Simulation summary

4H-Ge(0001) surface [No. 194], 20.0-Å-thick slab passivated with hydrogen | r²SCAN | excess energy per unit surface area vs. the bulk and free H2 molecules: 0.273 J/m²
BC8 Si(110) surface, 9.4-Å-thick slab passivated with hydrogen | PET-OMat-S (machine-learned potential) | excess energy per unit surface area vs. the bulk and free H2 molecules: 0.040 J/m²
SiGe [Pmma], (100) surface, 7.9 Å film, hydrogen-capped | PBE (remark: doubtful: it includes the strain energy of another functional's geometry) | excess energy per unit surface area vs. the bulk and free H2 molecules: 0.191 J/m²
4H-SiC(10-10) surface [No. 186], 10.7-Å-thick slab passivated with hydrogen | PBEsol | excess energy per unit surface area vs. the bulk and free H2 molecules: -0.005 J/m²
SnSiGe2 [I-42d], (110) surface, 8.3 Å film, hydrogen-capped | LDA (remark: doubtful: it includes the strain energy of another functional's geometry) | excess energy per unit surface area vs. the bulk and free H2 molecules: 0.196 J/m²
SnSi2Ge3(11-20) surface [No. 156], 4.0-Å-thick slab passivated with hydrogen | PBEsol | excess energy per unit surface area vs. the bulk and free H2 molecules: 0.231 J/m²
SnGe [P63mc], (10-10) surface, 7.4 Å film, hydrogen-capped | PET-OMat-S (machine-learned potential) | excess energy per unit surface area vs. the bulk and free H2 molecules: 0.302 J/m²
α-Sn [Fd-3m], (001) surface, 10.0 Å film, hydrogen-capped | PBEsol (remark: doubtful: it includes the strain energy of another functional's geometry) | excess energy per unit surface area vs. the bulk and free H2 molecules: 0.595 J/m²
ordered Sn0.25Ge0.75(11-20) surface [No. 160], 6.3-Å-thick slab passivated with hydrogen | MACE-MPA-0 (machine-learned potential) | excess energy per unit surface area vs. the bulk and free H2 molecules: 0.343 J/m²
ordered Sn0.25Si0.75(11-20) surface [No. 160], 8.1-Å-thick slab passivated with hydrogen | LDA (remark: doubtful: it includes the strain energy of another functional's geometry) | excess energy per unit surface area vs. the bulk and free H2 molecules: 0.080 J/m²
ordered Sn0.5Ge0.25Si0.25(11-20) surface [No. 156], 8.6-Å-thick slab passivated with hydrogen | PET-OMat-S (machine-learned potential) | excess energy per unit surface area vs. the bulk and free H2 molecules: 0.073 J/m²
ordered Si0.5Sn0.5(100) surface [No. 44], 4.2-Å-thick slab passivated with hydrogen | PET-OMat-S (machine-learned potential) | excess energy per unit surface area vs. the bulk and free H2 molecules: 0.171 J/m²